compound  space group  system  experiment  method  magnetic moment [μB/atom]
FeAl  Pm-3m  (110) surface, 10.2 Å film  -  LDA  0.60
tetragonal Ni2MnGa(100) surface  #139  t_film = 3.8 Å  -  PBE  1.15
hexagonal manganese monoantimonide(11-20) surface  #194  t_film = 6.0 Å  -  PBEsol  1.67
fct PtFe(110) surface  -  t_film = 3.8 Å  -  PBEsol  1.79
trigonal MnNbP2  #164  -  -  PBEsol  0.43
FeB-type manganese monoboride  #62  -  saturation moment per atom = 0.96 μB  LDA  0.96
cubic Ru2FeSn  #225  -  saturation moment per atom = 0.825 μB (Heusler, 77 K, in a field of 7 kOe)  PBEsol  1.02
Ba2MnSnO6  P-3m1  -  -  PBE  0.30